Computed values

The reaction [C2H3O2]* + Ru(acac)3 → acac* + [C2H3O2]Ru(acac)2* (Ru(acac)3 = tris(acetylacetonato)ruthenium) at a full inhibitor layer of acetic acid (bound by AcOH → C2H3O2* + ½ H2; 7.6 per nm²), less one molecule per cell, on bare Ru(0001) surface (1.57 nm² cell, gas at 10 Pa) was studied in transition-state theory on r²SCAN+rVV10 (remark: not checked against measurements; from a constrained structure, not a true saddle; its electronic state is in doubt; the final products' energy is unknown; with estimated vibrations), where its log10 of the net rate per site in s⁻¹, ignoring competing reactions (150 °C) equals -61.1, its log10 of the net rate per site in s⁻¹, ignoring competing reactions (250 °C) equals -50.8 and its log10 of the net rate per site in s⁻¹, ignoring competing reactions (350 °C) equals -43.8.
The reaction O-H* + HfCl4 → O-HfCl3* + HCl at a full inhibitor layer of butyl(dimethylamino)dimethylsilane (bound by SiMe2(nBu)(NMe2) + H* → SiC6H15* + C2H7N; 2.5 per nm²) on amorphous HfO<sub>2</sub> with 6.7×10¹⁴ OH/cm² (1.19 nm² cell, gas at 10 Pa) was studied in transition-state theory on r²SCAN+rVV10 (remark: not checked against measurements; from a constrained structure, not a true saddle; one patch of a glass that a learned potential made; the top may be a constrained point on the way into the layer; with estimated vibrations), where its log10 of the prefactor of the reaction from the adsorbed state in s⁻¹ (250 °C) equals 10.9 and its log10 of the rate constant of the reaction from the adsorbed state in s⁻¹ (250 °C) equals -2.0.
The reaction [C2H5O]* + Mo(cht)(CO)3 → [C2H5O]Mo(cht)(CO)2* + CO (Mo(cht)(CO)3 = tricarbonyl(cycloheptatriene)molybdenum) at a full inhibitor layer of ethanol (bound by EtOH → C2H5O* + ½ H2; 6.7 per nm²) on clean TiN(100) (1.78 nm² cell) was studied in optB88-vdW//r²SCAN+rVV10 (remark: not checked against measurements; from a constrained structure, not a true saddle), where its transition-state energy (relative to the separated reactants) equals 4.27 eV.
Within optB88-vdW//r²SCAN+rVV10, the reaction [C9H21NO3Si]H* + Ru(EtCp)2 → [C9H21NO3Si]Ru(EtCp)* + EtCpH (Ru(EtCp)2 = bis(ethylcyclopentadienyl)ruthenium) at a full inhibitor layer of (3-aminopropyl)triethoxysilane (bound by APTES → SiC9H22NO3* + H*; 1.7 per nm²) on amorphous Si<sub>3</sub>N<sub>4</sub> with 4.3 NH<sub>2</sub> and 4.3 NH per 100 Å² of surface (1.16 nm² cell) (remark: not checked against measurements; a spectator ligand has slipped on or left its metal; an unconfirmed saddle; its edge-sharing tetrahedra may be unusually reactive; one patch of a glass that a learned potential made; the reference layer relaxed to a lower form; the slab has a lower form) is found to have a transition-state energy (relative to the separated reactants) of 2.34 eV and an activation barrier (from the adsorbed state) of 3.52 eV.
The reaction [C4H9S]* + WOCl4 → Cl* + [C4H9S]WOCl3 at a full inhibitor layer of butanethiol (bound by BuSH → C4H9S* + ½ H2; 6.1 per nm²) on bare W(110) surface (1.48 nm² cell, gas at 10 Pa) was studied in transition-state theory on optB88-vdW//r²SCAN+rVV10 (remark: not checked against measurements; from a constrained structure, not a true saddle; the adsorbed precursor is ionized, so this holds only at about one per cell; the top may be a constrained point on the way into the layer; with estimated vibrations), where its log10 of the net rate per site in s⁻¹, ignoring competing reactions (250 °C) equals -32.2, its log10 of the net rate per site in s⁻¹, ignoring competing reactions (400 °C) equals -25.0 and its log10 of the net rate per site in s⁻¹, ignoring competing reactions (550 °C) equals -20.5.
Within transition-state theory on optB88-vdW//r²SCAN+rVV10, the reaction O-H* + Ru(acac)2(CO)2 → O-Ru(acac)(CO)2* + Hacac (Ru(acac)2(CO)2 = bis(acetylacetonato)dicarbonylruthenium) at a full inhibitor layer of (dimethylamino)trimethylsilane (bound by SiMe3(NMe2) + H* → SiC3H9* + C2H7N; 0.7 per nm²) on methylated amorphous SiO2 (a model of SiOCH), with 2.8 Si-CH3 and 1.4 OH per nm² (1.45 nm² cell, gas at 10 Pa) (remark: not checked against measurements; from a constrained structure, not a true saddle; one patch of a glass that a learned potential made; the slab may have a lower form; the top may be a constrained point on the way into the layer; with estimated vibrations) is found to have a log10 of the net rate per site in s⁻¹, ignoring competing reactions (150 °C) of -14.2, a log10 of the net rate per site in s⁻¹, ignoring competing reactions (250 °C) of -10.9 and a log10 of the net rate per site in s⁻¹, ignoring competing reactions (350 °C) of -8.7.
Within transition-state theory on rev-vdW-DF2//r²SCAN+rVV10, the reaction [C4H11O3Si]* + HfCp(NMe2)3 → NMe2* + [C4H11O3Si]Hf(C5H5)(NMe2)2* (HfCp(NMe2)3 = (cyclopentadienyl)tris(dimethylamido)hafnium) at a full inhibitor layer of butyltrihydroxysilane (bound by Si(nBu)(OH)3 → SiC4H11O3* + ½ H2; 5.4 per nm²) on bare Cu(111) surface (1.48 nm² cell, gas at 10 Pa) (remark: not checked against measurements; a surface atom is drawn up, over an unknown barrier; an inhibitor lifts off the surface, over an unknown barrier; from a constrained structure, not a true saddle; the final products' energy is unknown; the reference layer relaxed to a lower form; with estimated vibrations) is found to have a log10 of the net rate per site in s⁻¹, ignoring competing reactions (150 °C) of -44.4, a log10 of the net rate per site in s⁻¹, ignoring competing reactions (250 °C) of -36.5 and a log10 of the net rate per site in s⁻¹, ignoring competing reactions (350 °C) of -31.0.
Within r²SCAN+rVV10, H2 adsorbed on a full inhibitor layer of 1-octanethiol (bound by OctSH + OH* → C8H17S* + H2O; 4.5 per nm²) on amorphous Al2O3 with 7.2 OH per nm² (1.11 nm² cell) (remark: one patch of a glass that a learned potential made; the slab has a lower form) is found to have a shortest distance from the molecule's H to the surface's H of 2.18 Å and a net Bader charge of the adsorbed molecule of -0.01 e.
Within transition-state theory on optB88-vdW//r²SCAN+rVV10, the reaction Ru(acac)2(CO)2 → C12H13O6Ru* + H* (by C-H scission; Ru(acac)2(CO)2 = bis(acetylacetonato)dicarbonylruthenium) on bare Mo(110) (1.54 nm² cell, gas at 10 Pa) (remark: r2SCAN+rVV10 missed its lab check on sticking probabilities; a lower path may exist; the adsorbed molecule has a nearly broken bond; with estimated vibrations) is found to have a log10 of the net rate per site in s⁻¹, ignoring competing reactions (150 °C) of 4.1, a log10 of the net rate per site in s⁻¹, ignoring competing reactions (250 °C) of 4.1, a log10 of the net rate per site in s⁻¹, ignoring competing reactions (350 °C) of 4.0 and a log10 of the net rate per site in s⁻¹, ignoring competing reactions (450 °C) of 4.0.